With r²SCAN, we obtain for zinc iridium sulfide (ZnIr2S4) in Fd-3m a bulk modulus of 122 GPa.

With r²SCAN, we obtain for Sr4ZrTiGe2O12 in P3_221 a density of 5.72 g/cm³, an energy above competing phases of 39 meV/atom and a cohesive energy of 5.95 eV/atom.